| Crystal | System | Functional | Remark | Distance from the Se atom to its nearest neighbour, S (charge +2) [Å] | Displacement of the Se atom from the lattice site (charge +2) [Å] | Distance from the Se atom to its nearest neighbour, Sb (charge -2) [Å] | Displacement of the Se atom from the lattice site (charge -2) [Å] | Distance from the Se atom to its nearest neighbour, Sb (charge -3) [Å] | Displacement of the Se atom from the lattice site (charge -3) [Å] |
|---|---|---|---|---|---|---|---|---|---|
| orthorhombic Sb₂S₃ | Se incorporated on the S sublattice (Se_S), on the 4c site with 3 Sb neighbours at a mean 2.75 Å | DFT-HSE06 | this charge state isn't settled | 2.24 | 0.51 | 2.66 | 0.08 | 2.62 | 0.13 |